Calculated properties

1. gaseous PCl2(SMe), name: dichloro(methanethiolato)phosphine: ωB97M-V without VV10//ωB97X-D3(BJ) (remark: not checked against measurements) static electronic polarizability (αxx + αyy + αzz)/3 13.1 Å³
2. gaseous ZrS2, name: zirconium disulfide: ωB97M-V without VV10//ωB97X-D3(BJ) (remark: not checked against measurements) static electronic polarizability (αxx + αyy + αzz)/3 13.4 Å³
3. gaseous ZrMeCl3, name: trichloro(methyl)zirconium: ωB97M-V without VV10//ωB97X-D3(BJ) (remark: not checked against measurements) static electronic polarizability (αxx + αyy + αzz)/3 14.4 Å³
4. gaseous TaCl5(PMe3), name: pentachloro(trimethylphosphine)tantalum: ωB97M-V without VV10//ωB97X-D3(BJ) (remark: not checked against measurements) static electronic polarizability (αxx + αyy + αzz)/3 26.8 Å³
5. gaseous AlCl(AsH3), name: (arsine)chloroaluminium: ωB97M-V without VV10//ωB97X-D3(BJ) (remark: not checked against measurements) static electronic polarizability (αxx + αyy + αzz)/3 13.7 Å³
6. gaseous WO, name: tungsten monoxide: ωB97M-V without VV10//ωB97X-D3(BJ) (remark: not checked against measurements; a ground state's spin is unsure) static electronic polarizability (αxx + αyy + αzz)/3 9.79 Å³
7. gaseous Sb(OH)3, name: trihydroxoantimony: ωB97M-V without VV10//ωB97X-D3(BJ) (remark: not checked against measurements) static electronic polarizability (αxx + αyy + αzz)/3 7.71 Å³
8. gaseous CoClBr, name: bromochlorocobalt: ωB97M-V without VV10//ωB97X-D3(BJ) (remark: not checked against measurements) static electronic polarizability (αxx + αyy + αzz)/3 9.48 Å³
9. gaseous NiI2, name: nickel diiodide: ωB97M-V without VV10//ωB97X-D3(BJ) (remark: not checked against measurements) static electronic polarizability (αxx + αyy + αzz)/3 15.7 Å³
10. gaseous GeF(dmamp), name: (1-dimethylamino-2-methyl-2-propoxo)fluorogermanium: ωB97M-V without VV10//ωB97X-D3(BJ) (remark: not checked against measurements) static electronic polarizability (αxx + αyy + αzz)/3 17.2 Å³
11. gaseous SnOCl, name: chlorooxotin: ωB97M-V without VV10//ωB97X-D3(BJ) (remark: not checked against measurements) static electronic polarizability (αxx + αyy + αzz)/3 8.74 Å³
12. gaseous InCl(NEtMe), name: chloro(ethylmethylamido)indium: ωB97M-V without VV10//ωB97X-D3(BJ) (remark: not checked against measurements) static electronic polarizability (αxx + αyy + αzz)/3 16.2 Å³